Simulation summary

PBEsol on HSE06 bands+SOC predicts that electrons as charge carriers in WZ indium phosphide has a conductivity effective mass m*$_a$ (300 K) of 0.11 m₀ and a transport effective mass in the c direction at 300 K of 0.090 m₀.